Computed values

Calculations on CrMoPt6 [P-6m2] with MACE-MPA-0 (machine-learned potential) yield a formation energy of -0.2 eV per atom. Calculations on Sc$_{3}$Ir$_{2}$Ag$_{3}$ [P$\bar{6}$2m, No. 189] with HSE06 hybrid DFT yield a density of states within about 0.2 eV of the Fermi energy of 0.375 states/eV per atom, a Hill shear modulus of 46.19 GPa, a Young's modulus (Voigt–Reuss–Hill average) of 121.4 GPa, a second-order elastic constant C$_{11}$ of 171.2 GPa, a second-order elastic constant C$_{12}$ of 90.87 GPa and a second-order elastic constant C$_{13}$ of 68.13 GPa.